Simulation summary

## reaction Ru(dmbd)(CO)3* → Ru(CO)3* + dmbd* on Ru(10-15) precovered with 1.2 dmbd per nm², 1.69 nm² cell, dmbd: 2,3-dimethylbutadiene
harmonic transition-state theory on r²SCAN+rVV10//rev-vdW-DF2 results
remark: the same calculation in rev-vdW-DF2 missed its lab check on clean surfaces' barriers; may be too fast, as any rise to the separated fragments isn't counted
log10(reaction probability per collision from the gas) at 300 °C, site blocking by the layer ignored: 0.0

## MoCl4* → MoCl3* + Cl* on Mo(321) with 7.2 × 10¹⁴ Cl atoms/cm² present beforehand, 1.11 nm² cell
harmonic transition-state theory on rev-vdW-DF2 results
remark: this method missed its lab check on clean surfaces' barriers; the saddle has no imaginary mode on a rigid slab; the layer rearranges into a higher form than its reference, and a lower one may exist; the saddle is mainly another motion than the bond's breaking; may be too fast, as any rise to the separated fragments isn't counted
log10(reaction probability per collision from the gas) at 300 °C, site blocking by the layer ignored: 0.0